Calculated properties

Compound & Case & Method & Remark & Log10 of the prefactor of the reaction from the adsorbed state in s⁻¹ (250 °C) & Log10 of the rate constant of the reaction from the adsorbed state in s⁻¹ (250 °C) \\
\hline
amorphous SiO$_2$ with 4.1×10¹⁴ OH/cm² & reaction O-H* + HfCl4 → O-HfCl3* + HCl at a full inhibitor layer of butyltrihydroxysilane (bound by Si(nBu)(OH)3 + H* → SiC4H11O2* + H2O; 2.8 per nm²), supercell area 1.45 nm², p$_{gas}$ = 10 Pa & transition-state theory on r²SCAN+rVV10 & not checked against measurements; one patch of a glass that a learned potential made; the slab has a lower form; with estimated vibrations & 12.6 & 0.3 \\